Calculated properties

r2SCAN meta-GGA run on D024 ZrPd3 finished: ρλ along the worst axis = 41.3 ×10⁻¹⁶ Ω m²
r2SCAN meta-GGA run on ZrAuGaAl (Pmmm) finished: ρλ along the worst axis = 15.8 ×10⁻¹⁶ Ω m²
r2SCAN meta-GGA run on Ca2Ir2Sn2B (C2/m, #12) finished: ρλ along the worst axis = 67.0 ×10⁻¹⁶ Ω m²
r2SCAN meta-GGA run on SmCu2Ge2 (I4/mmm, #139) finished: ρλ along the worst axis = 17.5 ×10⁻¹⁶ Ω m²